Computed values

According to DFT (LDA), NiAs2 (nickel arsenide) (No. 15) (remark: without LO-TO splitting) has a highest-frequency Γ mode without LO–TO splitting of 334 1/cm.
At the DFT (LDA) level, Cs3Au2Cl (cesium gold chloride) (No. 71) (remark: without LO-TO splitting) shows a highest-frequency Γ mode without LO–TO splitting of 139 1/cm.
According to rVV10, AuBO2 (C2/c) (remark: without LO-TO splitting) has a highest-frequency Γ mode without LO–TO splitting of 1145 1/cm.
According to HSE12s, Ca4Ga6O13 (calcium gallium oxide) (No. 217) (remark: without LO-TO splitting) has a highest-frequency Γ mode without LO–TO splitting of 782 1/cm.
At the SOGGA level, ScAlN2 (scandium aluminum nitride) (No. 129) (at 3 GPa) (remark: without LO-TO splitting) shows a highest-frequency Γ mode without LO–TO splitting of 779 1/cm.
According to HSE06+D3(BJ), TiF (titanium fluoride) (No. 166) (remark: without LO-TO splitting) has a highest-frequency Γ mode without LO–TO splitting of 570 1/cm.
According to MACE-MPA-0 (machine-learned potential), NiFePt2Ca4N2 (No. 139) (-0.8% biaxial strain in the (001) plane) (remark: without LO-TO splitting) has a highest-frequency Γ mode without LO–TO splitting of 753 1/cm.
At the DFT-PBEsol level, CsLaS2 (cesium lanthanum sulfide) (No. 166) (on the lattice of CsErS2) (remark: without LO-TO splitting) shows a highest-frequency Γ mode without LO–TO splitting of 277 1/cm.
According to DFT-PBEsol, ε-SnAg3 (-1.5% uniaxial strain along [010]) (remark: without LO-TO splitting) has a highest-frequency Γ mode without LO–TO splitting of 162 1/cm.
According to DFT-PBEsol, the In-Sn compound In7Sn3 (No. 12) (remark: without LO-TO splitting) has a highest-frequency Γ mode without LO–TO splitting of 113 1/cm.
At the rev-vdW-DF2 level, the Sr-Zr-Pd compound SrZrPd2 (No. 123) (-1.5% biaxial strain in the (001) plane) (remark: without LO-TO splitting) shows a highest-frequency Γ mode without LO–TO splitting of 179 1/cm.
At the DFT (LDA) level, the Mo-Pt compound MoPt2 (No. 71) (-1.5% uniaxial strain along [100]) (remark: without LO-TO splitting) shows a highest-frequency Γ mode without LO–TO splitting of 197 1/cm.
According to SevenNet-l3i5 (machine-learned potential), YMnSi (P4/nmm) (remark: without LO-TO splitting) has a highest-frequency Γ mode without LO–TO splitting of 356 1/cm.
According to HSE12+SOC, CsCl-type MgAu (+2.25% biaxial strain in the (001) plane, other dimensions held) (remark: without LO-TO splitting) has a highest-frequency Γ mode without LO–TO splitting of 182 1/cm.
At the DFT-PBEsol level, La2CoNiO6 (lanthanum cobalt nickel oxide) (No. 148) (remark: doubtful; without LO-TO splitting) shows a highest-frequency Γ mode without LO–TO splitting of 564 1/cm.
According to PET-OMAD-S (machine-learned potential), ScHf2B6 (scandium hafnium boride) (No. 191) (remark: without LO-TO splitting) has a highest-frequency Γ mode without LO–TO splitting of 778 1/cm.
According to MACE-MPA-0 (machine-learned potential), the Sc-Cu-Ni compound Sc3CuNi2 (No. 123) (remark: without LO-TO splitting) has a highest-frequency Γ mode without LO–TO splitting of 203 1/cm.
At the HSE06+D3(BJ) level, Al3Ga3TeSe2S3 (No. 157) (-2% biaxial strain in the (0001) plane) (remark: without LO-TO splitting) shows a highest-frequency Γ mode without LO–TO splitting of 453 1/cm.
According to DFT-PBEsol, rhombohedral Ca3SiO5 (R3m) (-2.4% biaxial strain in the (10-10) plane) (remark: without LO-TO splitting) has a highest-frequency Γ mode without LO–TO splitting of 977 1/cm.
At the rVV10 level, alpha-Bi2SeO5 (No. 39) (remark: without LO-TO splitting) shows a highest-frequency Γ mode without LO–TO splitting of 744 1/cm.
According to DFT-PBEsol, PtIrGeSi (No. 26) (remark: without LO-TO splitting) has a highest-frequency Γ mode without LO–TO splitting of 419 1/cm.
At the MACE-MPA-0 (machine-learned potential) level, tetrarooseveltite (BiAsO4) (remark: without LO-TO splitting) shows a highest-frequency Γ mode without LO–TO splitting of 752 1/cm.
According to SevenNet-0 (machine-learned potential), the Cs-Cd-Bi compound CsCdBi (No. 129) (remark: doubtful: it relaxed to a cell whose proportions differ from the given one's by over 8%; without LO-TO splitting) has a highest-frequency Γ mode without LO–TO splitting of 101 1/cm.
At the HISS level, herzenbergite (SnS) (+3% biaxial strain in the (001) plane, other dimensions held) (remark: without LO-TO splitting) shows a highest-frequency Γ mode without LO–TO splitting of 315 1/cm.